First-principles data

With r2SCAN+rVV10, we obtain for polar orthorhombic (Pca21) ZrO2 with In on 6.25% of the cation sites and compensating vacancies on 1.56% of the O sites ((001) film, εxx = εyy = 0%, single SQS cell (Zr30In2O63), lowest unconstrained switching pathway found, 32 f.u. switched) a VTS per cation of 34.08 Å³ and a calculated band gap (at the transition state) of 3.94 eV.
With r2SCAN+rVV10, we obtain for Hf0.5Zr0.5O2:(Sc,W) in the polar Pca2₁ phase, on 12.5% and 6.25% of cation sites respectively (unstressed, a single quasi-random Hf13Zr13Sc4W2O64 supercell, uniform P reversal in which polar and spacer layers trade places) (remark: another path to the same state is lower) a VTS per cation of 35.45 Å³ and a calculated band gap (at the transition state) of 3.14 eV.